Q: What does r2SCAN+rVV10 give for atomic N adsorbed on α-cristobalite SiO2(101) with 4.9 Si-H per nm² (coverage 0.61 per nm²) (remark: at best metastable, as a reacted form is lower in r2SCAN+rVV10; a bond of the surface opens)?
A: The deformation energy of the surface is 3.82 eV, the interaction energy of the deformed adsorbate and surface is -4.15 eV, the nonlocal dispersion term of the adsorption energy is -0.08 eV, the zero-point energy change on adsorption is 0.10 eV and the highest harmonic wavenumber of the adsorbate is 1045 cm-1.

Q: What does HSE06 give for Hg on Al's site in α-Al2O3 (space group R-3c) (charge +1, spin 1, about C3 symmetry, nucleus: Al with 6 O at 1.82 to 1.97 Å, 2.9 Å from the atom with the most spin, mean of 3 alike) (remark: the isotropic part lacks core polarization)?
A: The principal ²⁷Al hyperfine value (smallest in size) is -4.83 MHz, the principal ²⁷Al hyperfine value (middle in size) is -5.42 MHz and the principal ²⁷Al hyperfine value (largest in size) is -5.95 MHz.

Q: What does r2SCAN on r2SCAN+rVV10 geometries give for a surface F atom (bonded to 2 Hf; 0.3 Å below the adsorbate-free surface's top heavy atom; one of 2 alike) beside intact adsorbed SiMe3(OMe) on surface-fluorinated (-111)-oriented monoclinic HfO2 (fluorine areal density 18.3 nm⁻²) (coverage 0.76 per nm²) (remark: the surface is metastable, as it has a lower form; a bond of the surface opens)?
A: The Bader charge of F (ground state) is -0.72 e, the Bader charge of F (with the core hole, counting its charge) is -0.01 e and the range of the initial-state F 1s shifts over the like atoms (highest less lowest) is 0.12 eV.

Task: estimate the LAK on r2SCAN geometries result for an O atom (bonded to 3 In and 1 Zn; 2.63 Å from the defect) at an O vacancy with one H 3.4 Å away (charge -1; as H on metal; the missing O was bonded to 3 In and 1 Zn; the metals nearest to the vacant site are In at 1.7 Å, In at 2.0 Å, In at 2.4 Å, In at 2.5 Å and Zn at 3.7 Å) in amorphous oxide of In and Zn in the atomic ratio 5:1 (remark: such values missed their lab check; a learned potential made the glass; the structure isn't a minimum in HSE06; it may ionize in a larger cell; metals trap two of the electrons, and in HSE06 such forms are almost never as stable as charge +1).
Answer: quadrupole coupling C_Q of ¹⁷O 2.70 MHz

Q: What does r2SCAN molecular dynamics give for one impact of a neutral 25 eV Xe atom on Si(100)-(2×1), with one Br on each dimer atom (incident along the normal, on a line that passes 0.93 Å from Br 2.1 Å above the top and 0.70 Å from Si at the top, slab at 0 K, at the moment of the greatest force on the projectile) (remark: one trajectory, not a mean)?
A: The force on the projectile is 23.4 eV/Å, the distance from the projectile to the nearest Br atom is 2.06 Å, the depth of the projectile (below the host's highest atom, negative above it) is -3.55 Å and the kinetic energy of the projectile is 10.79 eV.

Q: What does PBEsol on r2SCAN+rVV10 geometries give for a vacuum-separated Hf0.5Zr0.5O2 (001) slab containing 6 cation planes and constructed from the tetragonal structure (space group P42/nmc) (indexed on a 3.6 × 3.6 × 5.2 Å cell, Hf and Zr in alternate planes, with 2 × (O replaced by 2 F) on each face per 26 Å² cell) (remark: not checked against measurements; the bare film is only metastable; it may have no barrier to the lower form; only metastable)?
A: The energy change from the bare film (per O replaced by 2 F, taking up HF and giving off H2O, negative if favorable) is -1.746 eV.

Task: estimate the r2SCAN ΔSCF result for a Ga atom (with a share of the trapped electrons; neighbours O at 1.91, 1.93 and 2.00 Å; nearest metal Zn at 2.47 Å; 1.42 Å from the defect) at an O vacancy (charge 0; the missing O was bonded to 1 Ga and 3 Zn; nearest metals Ga at 1.4 Å, Zn at 2.0 Å, Zn at 2.4 Å, Zn at 2.5 Å and Ga at 3.4 Å) in amorphous oxide of Ga and Zn in the atomic ratio 1:2 (remark: not checked against measurements; a learned potential made the glass; includes a lasting rearrangement of the glass).
Answer: core-level Ga 2p binding-energy shift (relative to its element's mean in the defect-free film) -0.66 eV

Q: What does RPBE//rev-vdW-DF2 give for the elementary step SiClN(CH3)2* → SiN(CH3)2* + Cl* on the Si-terminated (210) surface of HfSi (cell with b < c < a)?
A: The activation barrier from the adsorbed reactant is 0.26 eV.

Q: What does HISS give for the point defect Ti_Mg in rocksalt magnesia (net spin 1 μB at charge +1 and 2 μB at charge 0) (remark: such values missed their lab check)?
A: The vertical emission energy if radiative (electron capture at charge +1) is 0.96 eV, the vertical photoionization energy (electron release from charge 0) is 3.74 eV, the vertical emission energy if radiative (hole capture at charge 0) is 4.07 eV and the vertical photoionization energy (hole release from charge +1) is 6.85 eV.

Task: estimate the PBEsol result for the band of the antisymmetric N-H stretch of weakly hydrogen-bonded NH2 bonded to Si (6 modes per cell) at the reacting site before the step N-H* + HfBr4 → N-HfBr3* + HBr on β-Si3N4(0001) with NH2 and NH coverages of 6.0 and 6.0 nm⁻² (1.5 nm² cell).
Answer: mean length of the stretching bonds 1.023 Å

Task: estimate the r2SCAN+rVV10 result for tin(IV) sulfide (SnS2) (space group P-3m1) (1T polytype, in tension along [2-1-10], other stresses relaxed) (remark: past the first instability in r2SCAN+rVV10).
Answer: stiffness of the softest long-wavelength acoustic wave (at 17.5% tensile strain) 8.4 GPa, stiffness of the softest long-wavelength acoustic wave (at 20% tensile strain) 6.7 GPa and stiffness of the softest long-wavelength acoustic wave (at 22.5% tensile strain) 5.1 GPa

Task: estimate the HSE06 result for interstitial Al in wurtzite GaN (space group P63mc) (charge +1) (remark: rough, as an atom is too loosely held to be harmonic).
Answer: on-site force constant of Al (softest direction) 18.6 eV/Å², on-site force constant of Al (intermediate direction) 18.6 eV/Å² and on-site force constant of Al (stiffest direction) 24.4 eV/Å²